Simulation summary

1. Ti4Co3Pd9 (space group P-3m1, no. 164): DFT (r2SCAN) density 9.75 g/cm³, energy above competing phases 50 meV/atom, cohesive energy 4.86 eV/atom, states at Fermi level 0.46 per eV per atom
2. Ti4CrAl3 (space group P4/mmm, no. 123): DFT (r2SCAN) density 4.15 g/cm³, energy above competing phases 58 meV/atom, cohesive energy 4.43 eV/atom, states at Fermi level 0.68 per eV per atom
3. CoGeNS2 (space group C2/m, no. 12): r²SCAN+rVV10 net magnetic moment 0.00 μB per atom
4. Nb5Co3 (space group P4/mmm): DFT (r2SCAN) density 8.60 g/cm³, cohesive energy 5.84 eV/atom, states at Fermi level 0.675 per eV per atom
5. Fe2Se3 (space group R-3c, no. 167), transition: Néel: r²SCAN fit to orders mean-field Néel temperature by the fit to orders 1335 K, Curie-Weiss temperature by the fit to orders -1442 K, magnon bandwidth by the fit to orders 235 meV, magnon speed by the fit to orders 85.9 km/s
6. VPt (space group P4/mmm): DFT (r2SCAN) largest atomic moment 1.10 μB, magnetisation 0.00 T, size of the spin polarisation at Fermi level 0.00 %, lead of parallel spins over the best other order -43.4 meV per magnetic atom
7. CsAuCd2 (space group R3m, no. 160): DFT (r2SCAN) formation energy -0.23 eV per atom
8. MgZn2GaN3 (space group R3m, no. 160): DFT (r2SCAN) net magnetic moment 0.00 μB per atom
9. Ti2RuAl (space group Fm-3m, no. 225): DFT-PBEsol density 6.24 g/cm³, energy above competing phases 151 meV/atom, states at Fermi level 0.99 per eV per atom
10. Fe4TlSb12 (space group Im-3): DFT (r2SCAN) volume 23.4 Å³ per atom
11. Sc2RhSi2 (space group C2/m): DFT (r2SCAN) formation energy -1.04 eV per atom
12. Ti2C (space group Pn-3m, no. 224), double counting: fixed, bands: pbesol, kelvin: 600: PBEsol+DMFT at 600 K with a fixed double counting, paramagnetic paramagnet's gap by DMFT 0.0 eV, mass enhancement by DMFT 1.33, electronic heat capacity coefficient γ by DMFT, per formula unit 13.6 mJ/(mol K²), paramagnet's largest lasting local moment along one axis by DMFT 0.25 μB, largest instantaneous local moment along one axis by DMFT 1.55 μB
13. FeCoNi2B2 (space group Fmm2, no. 42): DFT (r2SCAN) (remark: the magnetic order is undecided) largest atomic moment 2.57 μB, magnetisation 0.93 T, size of the spin polarisation at Fermi level 55 %, lead of parallel spins over the best other order 3.8 meV per magnetic atom
14. Ir3Cu5 (space group Cmmm): DFT (r2SCAN) largest atomic moment 0.80 μB, magnetisation 0.26 T, size of the spin polarisation at Fermi level 14 %, lead of parallel spins over the best other order 8 meV per magnetic atom
15. InAl3S6 (space group P31): hybrid DFT (HSE06) computed least direct gap 3.24 eV
16. Ti6MnGe (space group F4132, no. 210): r²SCAN, harmonic lowest optical phonon at Γ (negative if imaginary) by r2SCAN 115 cm⁻¹, highest phonon at Γ without the LO shift by r2SCAN 277 cm⁻¹, lowest phonon among the waves that double the cell (negative if imaginary) by r2SCAN 76 cm⁻¹, most imaginary phonon (negative, or 0 if there is none) by r2SCAN 0 cm⁻¹, top of the phonon spectrum by r2SCAN 280 cm⁻¹, mean phonon frequency by r2SCAN 178 cm⁻¹
17. Cs4Cu4MgCoAlF24 (space group P2/m, no. 10): r²SCAN+U density 4.23 g/cm³
18. La2PdSiO6 (space group P2/m, no. 10): DFT (r2SCAN) density 6.21 g/cm³, energy above competing phases 113 meV/atom, cohesive energy 6.25 eV/atom
19. Th2O2S (space group P-3m1, no. 164): DFT (r2SCAN) density 9.46 g/cm³, energy above competing phases 94 meV/atom, cohesive energy 7.34 eV/atom, states at Fermi level 0.13 per eV per atom
20. MoO (space group P-3m1, no. 164): DFT (r2SCAN) formation energy -1.37 eV per atom
21. CrGeMoO6 (space group P-421m): r²SCAN+U volume 10.2 Å³ per atom
22. CaY3H6 (space group R-3m, no. 166): DFT (r2SCAN) shear modulus 39 GPa, Young's modulus 97 GPa
23. BaCr2Te4 (space group R-3m, no. 166): DFT (r2SCAN) formation energy -0.75 eV per atom
24. K5Ti6Te12 (space group Pm, no. 6): r²SCAN+rVV10 volume 30.4 Å³ per atom